Computed values

| crystal | symmetry | case | method | result |
|---|---|---|---|---|
| Zr | - | (0001) film, about 8 Å thick, with Fe for the outermost Zr | revPBE | magnetic moment 1.05 μ_B/atom |
| In3AlO6 | R3 | - | PBE0@PBE | calculated VBM–CBM gap 4.07 eV |
| ordered Si0.5Ge0.5O2 | C2221, no. 20 | - | LAK | average volume per atom 14.3 Å³/atom |
| ordered Ta0.5Nb0.5P | Pc, no. 7 | - | r2SCAN | average volume per atom 15.8 Å³/atom |